{"formula": "reaction Ru(dmbd)(CO)3* → Ru(dmbd)(CO)2* + CO* on Ru(10-15) precovered with 1.2 dmbd per nm²", "case": "1.69 nm² cell, dmbd: 2,3-dimethylbutadiene", "xc": "r2SCAN+rVV10//rev-vdW-DF2", "remark": "the same calculation in rev-vdW-DF2 missed its lab check on clean surfaces' barriers; the clean surface was searched harder than the layer; only an estimate, as no saddle converged; it binds differently on the clean surface", "transition-state destabilization relative to the clean surface, both energies referenced to the gas (positive = less stable) [eV]": 1.13}
{"formula": "reaction Ir(CH2CHCHCH2)(Cp)* + O* → Ir(CH2CHCCH2)(Cp)* + OH* on Ir(211) precovered with 7.7 O per nm²", "case": "simulation cell of 1.82 nm² in the surface plane", "xc": "optB88-vdW//rev-vdW-DF2", "remark": "the same calculation in rev-vdW-DF2 missed its lab check on clean surfaces' barriers; the clean surface's cell may differ in width", "transition-state destabilization relative to the clean surface, both energies referenced to the gas (positive = less stable) [eV]": 2.77}
{"formula": "the reaction CH3CH2I* → CH3CHI* + H* on Mo(110) precovered with 5.3 I per nm²", "case": "1.12 nm² cell", "xc": "r2SCAN+rVV10//rev-vdW-DF2", "remark": "the same calculation in rev-vdW-DF2 missed its lab check on clean surfaces' barriers; the barrier may be too high, as the path starts above the reactants' lowest state; the layer rearranges into a higher form than its reference, and a lower one may exist; the clean surface's value is doubtful", "transition-state destabilization relative to the clean surface, both energies referenced to the gas (positive = less stable) [eV]": 1.60}
{"formula": "reaction Rh(hfac)(CO)2* → Rh(CO)2* + hfac* on Rh(211) precovered with 4.5 Si per nm²", "case": "1.78 nm² cell, hfac: hexafluoroacetylacetonate", "xc": "optB88-vdW//rev-vdW-DF2", "remark": "the same calculation in rev-vdW-DF2 missed its lab check on clean surfaces' barriers; DFT didn't follow the whole path; it binds differently on the clean surface; the clean surface's value is doubtful", "transition-state destabilization relative to the clean surface, both energies referenced to the gas (positive = less stable) [eV]": 0.49}
{"formula": "reaction Ti(N(CH3)2)2Cl2* + Si* → Ti(N(CH3)2)2Cl* + SiCl* on Si-terminated C54-TiSi2(111) precovered with 8.8 Si per nm²", "case": "simulation cell of 1.82 nm² in the surface plane", "xc": "optB88-vdW//rev-vdW-DF2", "remark": "the same calculation in rev-vdW-DF2 missed its lab check on clean surfaces' barriers; the search may have missed a lower arrangement of the layer; the barrier may be too low, as DFT didn't follow the whole path; it binds differently on the clean surface; the clean surface's cell may differ in width", "transition-state destabilization relative to the clean surface, both energies referenced to the gas (positive = less stable) [eV]": 0.16}